Crystal & Space group & Method & Refractive index at long wavelengths & Electronic permittivity & Refractive index at 589 nm & Birefringence at long wavelengths & Birefringence at 589 nm & Abbe number \\
\hline
Cs₃Ca₂At₂Br₅ & #139 & r2SCAN shifted to the HSE06 gap + spin-orbit coupling & 1.81 & 3.29 & 1.86 & 0.027 & 0.033 & 22 \\